Calculated properties

formula	space group	case	theory	remark	formation energy [eV]
orthorhombic MoN (molybdenum mononitride)	Pnma, no. 62	neutral N vacancy (VN), Δμ_N = 0 relative to the pure element	r2SCAN meta-GGA	not checked against measurements; the defect's cell may have distorted, which slightly raises its energy	2.12
cubic CoSi (cobalt monosilicide)	P213, no. 198	neutral Si vacancy (VSi), Δμ_Si = 0 relative to the pure element	RPBE on rescaled r2SCAN geometries	not checked against measurements	2.51
cubic Ir (iridium)	Fm-3m, no. 225	neutral monovacancy (VIr)	r2SCAN meta-GGA	not checked against measurements	1.64
orthorhombic TiSi2 (titanium disilicide)	Cmcm, no. 63	neutral Ti vacancy (VTi), Δμ_Ti = 0 relative to the pure element	PBEsol on rescaled r2SCAN geometries	not checked against measurements	2.92
orthorhombic TiSi (titanium monosilicide)	Pnma, no. 62	neutral Ti vacancy (VTi), Δμ_Ti = 0 relative to the pure element	r2SCAN meta-GGA	not checked against measurements	3.41
Pd2Si	P-62m	neutral Pd vacancy, the lowest of the inequivalent Pd sites, removed Pd referred to the pure element	r2SCAN meta-GGA	not checked against measurements	1.56
hexagonal NbN (niobium nitride)	P-6m2, no. 187	neutral N vacancy (VN), Δμ_N = 0 relative to the pure element	r2SCAN meta-GGA	not checked against measurements	4.63
cubic RuSi (ruthenium monosilicide)	Pm-3m, no. 221	neutral Si vacancy (VSi), Δμ_Si = 0 relative to the pure element	r2SCAN meta-GGA	not checked against measurements	0.21
Mo3Si	Pm-3n	neutral Si vacancy, removed Si referred to the pure element	r2SCAN+rVV10 on rescaled r2SCAN geometries	not checked against measurements	3.86
orthorhombic RhSi (rhodium silicide)	Pnma, no. 62	neutral Si vacancy (VSi), Δμ_Si = 0 relative to the pure element	r2SCAN meta-GGA	not checked against measurements	3.05